Simulation summary

DFT (r2SCAN) gives Be₂Cd₂Se₃S (Cm) a min. optical phonon freq. at Γ (imag. as negative) of 39.99 cm⁻¹, a mean clamped-ion dielectric constant of 5.968 and a polarization-averaged long-wavelength refractive index of 2.443. DFT (PBEsol) gives Ag₃Pd (I4/mmm) (at the lattice parameters of Ag₃Cu) a min. optical phonon freq. at Γ (imag. as negative) of 138.2 cm⁻¹. DFT (PBEsol) gives ZnCdP₄ (Pc) (+4.5% shear, axes [010] and [001]) a min. optical phonon freq. at Γ (imag. as negative) of 65.46 cm⁻¹, a mean clamped-ion dielectric constant of 10.35 and a polarization-averaged long-wavelength refractive index of 3.217. DFT (PBEsol) gives Au₂CuZn (P4/mmm) a min. optical phonon freq. at Γ (imag. as negative) of 73.64 cm⁻¹.